Computed values

We ran r²SCAN on Hf5Mn4Ir (space group P4/mmm) and found that its E<sub>form</sub> is -0.24 eV per atom.
When K7O2I2Cl (space group I4/mmm) is calculated with r2SCAN+rVV10, the E<sub>form</sub> is -1.56 eV per atom.